Calculated properties

DFT (PBEsol) gives Cs5V2Se6(110) (space group #12) a surface formation energy of 0.11 J/m2.

AMSET without the carriers' screening of phonons (r²SCAN's bands fitted to HSE06's, with spin-orbit coupling) predicts that Sr2ZnAs2 (space group #72) (temperature: 600, bands: hse06, carriers: holes, doping: 19) has a μh (AMSET, 600 K) of 14 cm2/V·s, an AMSET hole mobility along the second-best axis at 600 K of 14 cm2/V·s, a fraction of hole scattering due to polar phonons in the pure crystal at 600 K of 99 %, a hole POP scattering rate at 600 K (undoped crystal) of 177.0 per ps, a hole mobility at p = 10¹⁹ cm⁻³ and 600 K (AMSET) of 13 cm2/V·s and a σ (p = 10¹⁹ cm⁻³, 600 K, AMSET) of 21 S/cm.

Boltzmann equation in r²SCAN+U gives ScCr(BO3)2 (space group #148) (temperature: 300) (remark: without scattering by spins) a κl,avg at T = 300 K from r²SCAN+U of 24.7 W/mK, a lattice thermal conductivity along the least conductive direction at 300 K (BTE, r2SCAN+U) of 21.05 W/mK and a r2SCAN+U Boltzmann-transport phonon thermal conductivity anisotropy factor (highest/lowest direction) at T = 300 K of 1.26.

G0W0 with spin-orbit coupling predicts that TlGeTe2 (space group #14) has a calculated Eg of 1.07 eV.

HSE06 hybrid DFT gives Ag3HgVO4 (space group P1) (carriers: electrons) a HSE06 conduction-band effective mass in the light-mass direction of 0.24 m₀, a maximum eigenvalue of the electron effective mass tensor at the HSE06 level of 2.66 m₀, an assured DOS mass md* for electrons from HSE06 of 0.94 m₀, a HSE06 Fermi surface complexity factor for electrons of 2.1, an assured electron complexity factor (HSE06) of 2.1 and a minimum same-k energy spacing from the lowest conduction band to the next near the conduction band minimum in HSE06 of 1.2 eV.

r²SCAN+rVV10 predicts that Hf2Se3S3 (space group Pm) has a κL along the highest-κ direction at 300 K (r2SCAN, BTE) of 16.47 W/mK.

r²SCAN with independent particles and HSE06's gap, where absorption reaches 1 per μm predicts that La3AlTiS7 (space group #173) (remark: by direct transitions alone, 0.04 eV above the indirect gap) has an absorption onset (α = 1 μm⁻¹) of 1.29 eV.

r2SCAN meta-GGA gives NbPtGa (space group #216) a calculated lowest direct bandgap of 0.73 eV.

r²SCAN+rVV10 predicts that ZnSiAs2(001) (space group #115) (remark: may be polar) has a surface formation energy of 1.76 J/m2.

Meep, on r²SCAN predicts that Ti2ReB2 (space group #127) has an image contrast of the mask's dense lines of 94.3 % and a best focus (BF) difference between two pitches on the photomask of 6.1 nm.

G0W0 with the Bethe-Salpeter equation (from r²SCAN) gives MoO3 (space group P31m) a lowest direct excitonic transition energy from G₀W₀ and the Bethe–Salpeter equation of 3.52 eV and a calculated exciton binding energy Eb accounted for in the optical band gap of 0.71 eV.

r²SCAN+rVV10 gives (OF2)(PF5) (space group #6) a density of 2.44 g/cc, a decomposition energy (negative if stable) of 45 meV atom⁻¹ and a cohesive energy (E_coh) of 3.28 eV per atom.

r2SCAN meta-GGA gives Fe2Ga (space group #71) an enthalpy of formation of -0.06 eV per atom.

r²SCAN+rVV10 gives HfZrCl8 (space group P2) a density of 3.41 g/cc, a decomposition energy (negative if stable) of 0 meV atom⁻¹ and a cohesive energy (E_coh) of 4.48 eV per atom.

phonons at Γ and the response to a field (r²SCAN) gives BN (space group P63/mmc) (temperature: 300, bands: hse06, carriers: holes, doping: 19) a zero-frequency dielectric constant ε(0) given to AMSET of 5.0 and an effective polar phonon frequency in energy units of 137 meV.

r²SCANh gives beta-SrCN2 (space group #166) a net magnetization of 0.00 μB/atom.

HSE06 hybrid DFT gives BaAg2SnSe4 (space group #23) a calculated Eg of 0.97 eV. Experimentally, it has a band gap of 1.42 eV (orthorhombic).

r²SCAN+U+rVV10 predicts that CuCo4O5 (space group #2) has an enthalpy of formation of -1.11 eV per atom.

r2SCAN meta-GGA gives Li3Ba2AgTe4 (space group #26) a density of 5.11 g/cc and a cohesive energy (E_coh) of 3.46 eV per atom.

r2SCAN meta-GGA predicts that LaYZnGaGeAsO2 (space group R3m) has a calculated Eg of 0.56 eV.

DFT (PBEsol) gives Cs7Ag4(112) (space group #12) a work function φ of 2.39 eV.

r2SCAN meta-GGA gives the (011) surface of Ca6SiBi2 (space group P21/c) a surface formation energy of 0.52 J/m2.

r²SCAN+D4 predicts that SbOF (space group #19) has a net magnetization of 0.00 μB/atom.

r2SCAN meta-GGA predicts that TlBaLaSi3O9 (space group #9) has an enthalpy of formation of -3.00 eV per atom.

r2SCAN meta-GGA gives ZnSb2(11-1) (space group #15) a surface formation energy of 0.39 J/m2.

Boltzmann equation in r²SCAN+U predicts that ZnNiO3 (space group #148) (temperature: 300) has a κl,avg at T = 300 K from r²SCAN+U of 12.9 W/mK, a lattice thermal conductivity along the least conductive direction at 300 K (BTE, r2SCAN+U) of 9.38 W/mK, a r2SCAN+U Boltzmann-transport phonon thermal conductivity anisotropy factor (highest/lowest direction) at T = 300 K of 1.56, a mean relative phonon linewidth at 300 K (BTE, r2SCAN+U) of 1.20 % and a coherence fraction κC/κL at 300 K (r2SCAN+U, BTE) of 2.00 %.

r2SCAN meta-GGA gives Mg2W3O8(10-13) (space group #186) (remark: may be polar) a surface formation energy of 1.55 J/m2.

r2SCAN meta-GGA gives the (011) surface of Si2Te3 (space group Cm) a surface formation energy of 0.16 J/m2.

r²SCAN+rVV10 gives BiGaSe2 (space group #166) a net magnetization of 0.00 μB/atom.

r2SCAN meta-GGA gives MgPdF6 (space group P312) a density of 4.43 g/cc, a decomposition energy (negative if stable) of 14 meV atom⁻¹ and a cohesive energy (E_coh) of 3.71 eV per atom. Experiment gives MgPdF6 (LiSbF6 type, R-3) a density of 4.21 g/cm³ (X-ray).

r2SCAN meta-GGA gives ReRuOsB6 (space group #31) an atomic volume of 9.1 Å³/atom.

HSE06 hybrid DFT predicts that Ca3Zn3Sb4 (space group #220) has a calculated Eg of 0.96 eV.